Computed values

Calculations on AsOF (P21, #4) with r2SCAN+rVV10 yield a barrier height for polarisation switching, upper bound of 351 meV/atom, an upper bound on the theoretical polarization switching field of 88.5 MV/cm and a nonpolar reference energy per atom above the polar state of 351 meV/atom.